DFT results

amorphous In-Zn oxide (In:Zn = 5:1), In atom (bonded to 4 O and 1 H; to 6 O without the defect; 1.90 Å from the defect) at interstitial H (charge -1; as H on metal; nearest metals Zn at 1.6 Å, In at 1.9 Å, In at 2.9 Å, Zn at 3.1 Å and In at 3.5 Å)
functional: DFT-r2SCAN
remark: such values missed their lab check, which had only other elements; a learned potential made the glass; usually not the lowest form at this charge
¹¹⁵In C_Q: 354 MHz
ηQ: 0.55

melt-quenched amorphous InGaZnO4 (quench rate 270 K/ps), In atom (bonded to 5 O; 3.65 Å from the defect) at interstitial H (charge -1; as a hydroxyl; nearest metals Ga at 2.5 Å, Zn at 2.6 Å, Ga at 2.6 Å, In at 2.8 Å and Ga at 3.0 Å)
functional: DFT-r2SCAN
remark: such values missed their lab check, which had only other elements; a learned potential made the glass; metals trap two of the electrons, and in HSE06 such forms are almost never as stable as charge +1; includes a lasting rearrangement of the glass
¹¹⁵In C_Q: 172 MHz
ηQ: 0.84

amorphous In-Ga-O with In:Ga = 2:1, In atom (bonded to 6 O; to 7 O without the defect; 2.63 Å from the defect) at an O vacancy holding two H (charge +2; as one H on metal and a hydroxyl; the missing O was bonded to 4 In; nearest metals In at 2.1 Å, In at 2.2 Å, In at 2.3 Å, In at 2.6 Å and In at 3.6 Å)
functional: DFT-r2SCAN
remark: such values missed their lab check, which had only other elements; a learned potential made the glass
¹¹⁵In C_Q: -241 MHz
ηQ: 0.64

amorphous In-Ga-Zn oxide (In:Ga:Zn = 5:1:6), In atom (bonded to 5 O; 2.57 Å from the defect) at an O vacancy holding two H (charge +2; as one H on metal and a hydroxyl; the missing O was bonded to 3 In; nearest metals In at 2.0 Å, In at 2.3 Å, In at 2.6 Å, In at 2.9 Å and In at 3.3 Å)
functional: HSE06 on r2SCAN geometries
remark: such values missed their lab check, which had only other elements; a learned potential made the glass
¹¹⁵In C_Q: -208 MHz

amorphous In-Ga-Zn oxide (In:Ga:Zn = 5:1:3), In atom (bonded to 5 O and 1 H; to 5 O without the defect; 1.93 Å from the defect) at an O vacancy holding one H (charge +1; as H on metal; the missing O was bonded to 3 In and 1 Zn; nearest metals Zn at 1.6 Å, In at 2.1 Å, In at 2.6 Å, Zn at 3.0 Å and In at 3.0 Å)
functional: LAK on r2SCAN geometries
remark: such values missed their lab check, which had only other elements; a learned potential made the glass
¹¹⁵In C_Q: 126 MHz

amorphous In-Zn-O with In:Zn = 1:3, In atom (with a share of the trapped electrons; neighbours O at 2.14, 2.20, 2.20, 2.23 and 2.31 Å; nearest metal Zn at 3.02 Å; 4.45 Å from the defect) at interstitial H (charge -1; as a hydroxyl; nearest metals Zn at 2.3 Å, Zn at 2.4 Å, In at 2.7 Å, Zn at 2.7 Å and Zn at 2.8 Å)
functional: DFT-r2SCAN
remark: such values missed their lab check, which had only other elements; a learned potential made the glass; it may ionize in a larger cell; metals trap two of the electrons, and in HSE06 such forms are almost never as stable as charge +1
¹¹⁵In C_Q: -144 MHz
ηQ: 0.34

a-InGaZnO (In:Ga:Zn = 3:1:2), In atom (bonded to 5 O at 2.12 to 2.34 Å), defect-free quenched configuration #7
functional: HSE06 on r2SCAN geometries
remark: such values missed their lab check, which had only other elements; a learned potential made the glass
¹¹⁵In C_Q: 132 MHz

amorphous In-Ga-Zn oxide (In:Ga:Zn = 4:1:1), In atom (bonded to 6 O; to 5 O without the defect; 2.72 Å from the defect) at an O vacancy (charge +2; the missing O was bonded to 4 In; nearest metals In at 2.2 Å, In at 2.2 Å, In at 2.7 Å, In at 3.4 Å and In at 3.7 Å)
functional: HSE06 on r2SCAN geometries
remark: such values missed their lab check, which had only other elements; a learned potential made the glass; includes a lasting rearrangement of the glass; the sign means little, as η is near 1
¹¹⁵In C_Q: 346 MHz

amorphous In-Ga-Zn oxide (In:Ga:Zn = 2:1:1), In atom (bonded to 5 O at 2.08 to 2.17 Å), defect-free, quenched sample 1
functional: LAK on r2SCAN geometries
remark: such values missed their lab check, which had only other elements; a learned potential made the glass
¹¹⁵In C_Q: 123 MHz

a-InGaZnO (In:Ga:Zn = 4:2:3), In atom (bonded to 5 O; 2.64 Å from the defect) at interstitial H (charge -1; as H on metal; nearest metals In at 1.8 Å, In at 2.0 Å, Ga at 2.1 Å, In at 2.6 Å and In at 3.5 Å)
functional: DFT-r2SCAN
remark: such values missed their lab check, which had only other elements; a learned potential made the glass; usually not the lowest form at this charge
¹¹⁵In C_Q: 133 MHz
ηQ: 0.14

amorphous In-Ga-Zn oxide (In:Ga:Zn = 2:2:1), In atom (bonded to 5 O; 2.73 Å from the defect) at interstitial H (charge +1; as a hydroxyl; nearest metals Ga at 2.3 Å, Ga at 2.5 Å, Zn at 2.6 Å, In at 2.7 Å and Zn at 3.2 Å)
functional: HSE06 on r2SCAN geometries
remark: such values missed their lab check, which had only other elements; a learned potential made the glass
¹¹⁵In C_Q: -286 MHz

amorphous In-Ga-Zn oxide (In:Ga:Zn = 3:1:1), In atom (bonded to 6 O; 3.42 Å from the defect) at an O vacancy holding one H (charge -1; as H on metal; the missing O was bonded to 2 In and 1 Ga; nearest metals Ga at 1.9 Å, In at 2.2 Å, In at 2.5 Å, In at 3.5 Å and In at 3.7 Å)
functional: HSE06 on r2SCAN geometries
remark: such values missed their lab check, which had only other elements; a learned potential made the glass; it may ionize in a larger cell; metals trap two of the electrons, and in HSE06 such forms are almost never as stable as charge +1
¹¹⁵In C_Q: -248 MHz